Calculated properties

1. SiO2(101) (α-cristobalite, single SiOH: 4.9 nm⁻²), surface O atom (bonded to Si, and to Sb of the adsorbate; 0.4 Å below the adsorbate-free surface's top heavy atom) beside the adsorbed product of the step O-Sb(OEt)2* + Te(SiMe3)2 → O-Sb(OEt)(Te(SiMe3))* + SiMe3(OEt) (earlier: Sb(OEt)3 binds at O-H and loses OEt as EtOH), coverage 0.61 per nm²: r2SCAN ΔSCF on r2SCAN+rVV10 geometries (remark: its lab check passed, but had no case like this; the product may have lower forms) initial-state part of the O 1s shift (relative to the substrate's own line) -0.32 eV